Computed values

## ordered InTe0.5S0.5 (Amm2)
DFT-LDA results
formation energy: -0.3 eV per atom

## Os1 S6 Sr2 Ti1 (I4/m)
DFT-LDA results
remark: doubtful: it includes the strain energy of another functional's geometry
formation energy: -1.3 eV per atom

## Al4 Cu2 Ir1 Ni1 (Pmm2)
SevenNet-l3i5 (machine-learned potential) results
formation energy: -0.6 eV per atom

## ordered Ga0.25Al0.75As (Amm2)
PET-OMat-S+D3(BJ) (machine-learned potential) results
formation energy: -0.4 eV per atom

## Al2 Ga1 P3 (Cmc21), Cmc21 ordering, 56% unlike pairs
PBE+D3 results
remark: doubtful: it includes the strain energy of another functional's geometry
formation energy: -0.6 eV per atom

## ZrNbTi2Si4 (Pmm2)
PET-MAD-S 1.6 (machine-learned potential) results
formation energy: -0.5 eV per atom

## ordered ScSbSe0.5Te2.5 (Cm)
DFT-LDA results
remark: doubtful: it includes the strain energy of another functional's geometry
formation energy: -0.6 eV per atom

## ordered Hf0.5Ti0.5GeO4 (I-4)
DFT (PBE) results
remark: doubtful: it includes the strain energy of another functional's geometry
formation energy: -2.3 eV per atom

## Al2 O6 Pb1 Ti1 (P4/mmm)
DFT (PBEsol) results
formation energy: -2.3 eV per atom

## Lu9 Mn1 W4 (P63/mmc)
DFT (PBE) results
formation energy: 0.2 eV per atom

## K1 Se2 V1 (C2/c)
DFT (PBE) results
remark: doubtful: it includes the strain energy of another functional's geometry
formation energy: -0.9 eV per atom

## As3 In6 P1 Sb2 (P3m1)
DFT (PBE) results
formation energy: -0.2 eV per atom

## C2 Hf1 Si1 (P63mc)
DFT (PBE) results
remark: doubtful: it includes the strain energy of another functional's geometry
formation energy: 0.0 eV per atom

## C3 Cr4 N1 (Pm-3m)
r2SCAN meta-GGA results
remark: not the ground state; doubtful
formation energy: -0.1 eV per atom

## Ga1 In2 N1 Sb2 (P3m1)
PET-OMat-S (machine-learned potential) results
formation energy: 0.2 eV per atom

## PbTi2ZrO6 (P4/mmm)
MACE-MPA-0 (machine-learned potential) results
formation energy: -2.5 eV per atom

## ordered Ga0.5Al1.5BN3 (P3m1)
PET-MAD-S 1.6 (machine-learned potential) results
formation energy: -1.1 eV per atom

## Au1 Ga1 O4 Sr2 (P4/mmm)
DFT (PBE) results
formation energy: -1.7 eV per atom

## Ag2NiInF7 (Imma)
PBE+U results
formation energy: -2.1 eV per atom

## H1 Ni1 S2 (Cmcm)
DFT-LDA results
formation energy: -0.4 eV per atom

## ordered TaAs0.5P0.5 (P-6m2), P-6m2 ordering, 62% unlike pairs
PET-OMAD-S (machine-learned potential) results
formation energy: -0.8 eV per atom

## Cr2 F7 O2 Rb3 (C2/c)
PBE+U results
formation energy: -2.7 eV per atom

## ordered AlSe0.5S0.5 (Pmn21)
RPBE results
formation energy: -0.7 eV per atom

## La1 Lu1 O6 Ti2 (I-42m)
DFT (PBEsol) results
formation energy: -3.2 eV per atom